formula  space group  case  experiment  method  remark  result
hexagonal Ti2MoReRh2C3  P63mc  -  -  r2SCAN meta-GGA  -  formation energy from the elements -0.48 eV per atom
Mn4ScN5  P3m1  -  -  r2SCAN meta-GGA  -  D_calc 5.00 g/cc; energy relative to the most stable decomposition products 170 meV per atom; crystal binding energy relative to isolated atoms 4.82 eV per atom; electronic density of states at the Fermi level N(E_F) 0.32 per eV per atom
tetragonal La32NTe23  I-4  (110)-oriented surface  -  r2SCAN+rVV10  perhaps lowered by a distortion  γ_surf 0.89 J m-2
orthorhombic MnCoSi  Pnma  -  -  r2SCAN meta-GGA  -  shear modulus G 93 GPa; Young's modulus E 236 GPa
melilite-type Y2Be2SiO7  -  -  density = 4280 kg/m³  r2SCAN meta-GGA  -  D_calc 4.42 g/cc; energy relative to the most stable decomposition products -18 meV per atom; crystal binding energy relative to isolated atoms 6.81 eV per atom
tetragonal Cu2AuTaTe4  P-42m  (111)-oriented surface  -  r2SCAN+rVV10  may be polar  γ_surf 0.70 J m-2
Ti2Rh3Ga  C2/m  -  -  DFT (PBEsol)  -  D_calc 9.33 g/cc; electronic density of states at the Fermi level N(E_F) 0.59 per eV per atom
orthorhombic Ti5Ge4  Pnma  (021)-oriented surface  -  DFT (PBEsol)  -  γ_surf 1.99 J m-2
MoIr5Pt3  P42/mcm  (100) surface  -  r2SCAN meta-GGA  -  γ_surf 2.17 J m-2
rhombohedral Ni3RhTe8  R-3  (10-11)-oriented surface  -  r2SCAN meta-GGA  -  E_vac − E_F 4.81 eV
orthorhombic CuHgAlTe3  C222  H in an interstitial position (H_i)  -  the study of a defect (r2SCAN+rVV10, against HSE06's band edges)  -  defect formation energy (DFE) with E_F at the center of the band gap, under defect-favoring growth conditions 1.55 eV
AgGa3Te5  P213  -  -  r2SCAN+rVV10  -  formation energy from the elements -0.21 eV per atom
tetragonal NbNi6Al  P4/mmm  -  -  r2SCAN meta-GGA  -  theoretical E_gap 0.00 eV
cubic Co2VAl  Fm-3m  (110)-oriented surface  -  r2SCAN meta-GGA  -  E_vac − E_F 4.78 eV
orthorhombic LaNi2Zn3  Amm2  (111)-oriented surface, treated as non-magnetic  -  r2SCAN meta-GGA  -  γ_surf 1.18 J m-2
orthorhombic WMoGaB2  Pmmn  -  -  r2SCAN meta-GGA  -  net magnetic moment μ 0.00 Bohr magnetons per atom
rhombohedral CaLaAlGeO6  R3  -  -  HSE06 hybrid DFT  -  theoretical E_gap 5.71 eV
tetragonal ordered Mg0.25Cd0.25Zn0.5S  I-42m  substitutional P on the S site (P_S)  -  r2SCAN, against HSE06's band edges  -  donor depth below E_c 2.51 eV; deepest defect transition level, from the nearer of the VBM and CBM 1.37 eV; depth of the impurity acceptor level above the top of the valence band 1.37 eV
tetragonal Nb2Si  I4/mcm  -  -  r2SCAN meta-GGA  -  atomic volume 16.3 Å^3/atom
trigonal ScZr3Mn2Al6  P3m1  -  -  r2SCAN meta-GGA  -  mean energy for a set of vacant lattice sites 2.15 eV
NaLi2VSi4O12  P21  -  -  r2SCAN meta-GGA  -  particle elongation (Gibbs–Wulff construction) 1.11
Hf10Ta2Be4CdSi8Te4  C2/m  -  -  r2SCAN+rVV10  -  Wulff-shape surface energy Σγ_hkl A_hkl/ΣA_hkl 0.52 J m-2; percentage area of the main crystallographic form in the equilibrium habit 76 %; Wulff shape flatness 6.93; particle elongation (Gibbs–Wulff construction) 1; particle sphericity from the Wulff construction 0.53; formation energy ΔE_f for a 5 nm crystallite -0.583 eV per atom
monoclinic CdNiGe2O6  C2/c  -  -  r2SCAN meta-GGA  -  net magnetic moment μ 0.00 Bohr magnetons per atom
MnHfTi4O12  Cmmm  -  -  r2SCAN+U  -  largest atomic magnetic moment 2.62 μB; magnetization 0.00 T; E(lowest non-FM order) − E(FM) -4 meV per magnetic atom